Calculated properties

rev-vdW-DF2 run on CH3C(CH)CH2 on the mixed nitrogen/titanium-terminated TiN (100) surface finished: shortest C–Ti bond length between adsorbate and surface = 2.08 Å, maximum C-C bond length within the adsorbate = 1.51 Å
rev-vdW-DF2 run on CHCHC adsorbed on the TiSi2 (131) facet terminated by silicon and titanium (C54 structure, a axis shortest, c axis longest) finished: shortest C–Ti bond length between adsorbate and surface = 2.00 Å, shortest C–Si bond length between adsorbate and surface = 1.86 Å, maximum C-C bond length within the adsorbate = 1.44 Å, adsorbate C–H bond length = 1.10 Å
rev-vdW-DF2 run on CCHCHCHC adsorbed on Al-terminated γ-TiAl(110) finished: shortest C–Ti bond length between adsorbate and surface = 2.06 Å, shortest C–Al bond length between adsorbate and surface = 2.08 Å, maximum C-C bond length within the adsorbate = 1.44 Å, longest C-H bond length in the adsorbate = 1.10 Å
r2SCAN+rVV10 run on GaMe3 adsorbed on chlorinated rutile TiO2(110), with 2.6 terminal Cl and 2.6 bridging Cl per nm², not dissociated, surface concentration 0.87E14 cm-2 (remark: at best metastable, as a reacted form is lower in r2SCAN+rVV10) finished: shortest bond from adsorbate C to surface Ti = 2.53 Å, largest Δr(Ga–C) upon adsorption = 0.076 Å
vdW-DF2 run on aniline adsorbed on bare Ti(0001), coverage 0.84 per nm², intact finished: shortest bond from adsorbate C to surface Ti = 2.29 Å
rev-vdW-DF2 run on CH3CH on the mixed silicon/titanium-terminated Ti5Si3 (0001) surface (remark: the program warned about an electronic state) finished: shortest C–Ti bond length between adsorbate and surface = 2.08 Å, shortest H–Ti bond length between adsorbate and surface = 1.97 Å, longest C-H bond length in the adsorbate = 1.14 Å, internal C-C bond length of the adsorbate = 1.52 Å